Crystal	Symmetry	Case	Method	Remark	Result
Ga3B4P7	I-4m2	-3% biaxial strain in the (100) plane, other dimensions held	HSE06	-	calculated band gap 0.6 eV
ZnCd3SSe2Te	Cm	+2% uniaxial strain along [010]	HSE06	-	longest distance from Te to its first shell of neighbours 2.821 Å; mean transverse strain -0.651 %
ordered Si0.5Ge0.5O2	Cc	-	r2SCAN	-	lattice constant a 4.992 Å; lattice constant b 8.867 Å; lattice constant c 8.413 Å; density 2.938 g/cm³; β of the conventional cell 90.06 °; shortest distance from Si to its first shell of neighbours 1.618 Å
H3BOF4	P-1	at 6 GPa	r2SCAN+D3(BJ)	doubtful: two programs disagree under rVV10	longest distance from F to its first shell of neighbours 1.586 Å; change in volume -15.93 %
Al3P2As	I-4m2	+1% biaxial strain in the (110) plane	LDA	-	calculated smallest direct gap 1.714 eV
La2MgZnN	P4/mmm	at 1.5 GPa	LDA	-	lowest optical phonon at the zone centre (negative if imaginary) 45.65 cm⁻¹
ZrIn2Ga	I4/mmm	at 1.5 GPa	r2SCAN	-	density of states within about 0.2 eV of the Fermi level 0.274 states/eV per atom; mean Fermi velocity 7.972 10⁵ m/s
MgNi2Ga	P4/mmm	-	vdW-DF2	-	elastic constant C13 82.24 GPa; elastic constant C33 114.9 GPa; elastic constant C44 57.92 GPa; Drude plasma energy (mean over directions) 6.092 eV; Drude plasma energy (in the basal plane) 6.475 eV; Drude plasma energy (along c) 5.241 eV